Computed values

At the GAM level, tetragonal NbVB$_2$ (space group I4$_1$md) shows a DOS near E$_F$ (about ±0.4 eV) of 0.327 states/eV per atom.
According to SevenNet-0 (machine-learned potential), tetragonal NaLiInGaS$_4$ (space group I$\bar{4}$) has a G$_H$ of 13.15 GPa, a polycrystalline Young's modulus (Hill) of 35.04 GPa, a C11 of 50.05 GPa, a C12 of 24.91 GPa, a C13 of 30.35 GPa and a C33 of 42.09 GPa.
According to M06-2X, orthorhombic Cs$_2$CaICl$_3$ (space group Immm) has a calculated bandgap of 7.2 eV.
At the hybrid DFT (HSE06) level, the (010) face of monoclinic Hg$_2$Zn$_2$STe$_3$ (space group Cm) (10.8 Å film) shows a specific surface energy of 0.1 J/m².